With MACE-MPA-0 (machine-learned potential), we obtain for the (010) face of YNiC2 (space group No. 38) (4.5 Å thick film) an E_surf of 2.04 J/m2.